First-principles data

| Compound | Space group | Case | experimental value | Functional | Remark | Result |
|---|---|---|---|---|---|---|
| Co$_{2}$GeSi | P2$_{1}$ | +2.4% uniaxial strain along [001] | - | WC | - | computed VBM–CBM gap 0.00 eV |
| hafnium zirconium tin oxide (HfZrSnO6) | P3m1, No. 156 | at 5 GPa | - | LAK | - | computed VBM–CBM gap 3.51 eV |
| InZnFeCr | P4mm | - | - | SevenNet-0 (machine-learned potential) | - | elastic stiffness c11 84.50 GPa; elastic stiffness c12 88.61 GPa; elastic stiffness c13 71.38 GPa; elastic stiffness c33 108.5 GPa; elastic stiffness c44 30.61 GPa |
| Al$_{5}$CuCo | Cm | +0.5% biaxial strain in the (010) plane | - | GGA-PBEsol | - | d$_{max}$ from Al to its first coordination shell 3.070 angstrom; (010) out-of-plane strain -0.535 % |
| V$_{5}$CN$_{4}$ | I4/m | - | - | GFN1-xTB (tight binding) | - | frequency of the lowest Γ-point optical mode (negative values denote imaginary frequencies) 101.7 cm⁻¹ |
| Al2Cu | I4/mmm | at 3 GPa | Al2Cu (θ', tetragonal, I4/mmm) at ambient pressure: a = 4.04, c = 5.8 Å (precipitate in Al-Li alloys); Al2Cu (θ, I4/mcm) at ambient pressure: density = 4.36 g/cm³ | GGA-PBEsol | - | lattice constant a 2.738 angstrom; cell length c 11.12 angstrom; density 4.680 g cm⁻³; mean nearest-neighbour distance 2.588 angstrom; shortest bond length from Al to its first coordination sphere 2.588 angstrom; d$_{max}$ from Al to its first coordination shell 2.875 angstrom |
| TaSSe | C2 | - | - | LDA | doubtful: it includes the strain energy of another functional's geometry | heat of formation -1.03 eV atom⁻¹ |
| ZnEuSi | Immm | -0.8% biaxial strain in the (100) plane | - | GGA-PBEsol | - | magnetization M 2.32 Bohr magnetons per atom |